Ge2Se3 (space group P21/c) by r²SCAN+rVV10 → shear modulus G 12 GPa, elastic modulus (E) 30 GPa [measured: Ge2Se3 (amorphous): shear modulus 8.86 GPa (glass, listed for glass transition range)]
Ba3 Ca1 Zn2 (space group P4mm) by r²SCAN+rVV10 → shear modulus G 10 GPa, elastic modulus (E) 26 GPa
Fe5 P4 Ti3 (space group Pm) by r²SCAN → shear modulus G 108 GPa, elastic modulus (E) 267 GPa
Cu15 Te8 (space group P3m1) by PBEsol → shear modulus G 28 GPa, elastic modulus (E) 73 GPa
In1 O6 Y3 (space group R3̄) by r²SCAN → shear modulus G 62 GPa, elastic modulus (E) 163 GPa
In1 La2 Si2 (space group P4/mbm) by r²SCAN+rVV10 → shear modulus G 39 GPa, elastic modulus (E) 97 GPa
LaMoBO6 (space group P21/c) by r²SCAN → shear modulus G 37 GPa, elastic modulus (E) 100 GPa
Co16 Ge8 Sr1 Ti7 (space group Fm3̄m) by r²SCAN → shear modulus G 86 GPa, elastic modulus (E) 223 GPa
Mo5Mn6Si8 (space group Pnma) by r²SCAN → shear modulus G 112 GPa, elastic modulus (E) 276 GPa
Nb5 Sb4 (space group I4/m) by r²SCAN → shear modulus G 51 GPa, elastic modulus (E) 132 GPa
Re1 Si1 Zr1 (space group P6̄2m) by r²SCAN → shear modulus G 139 GPa, elastic modulus (E) 345 GPa
geikielite (magnesium titanium trioxide) by r²SCAN → shear modulus G 95 GPa, elastic modulus (E) 242 GPa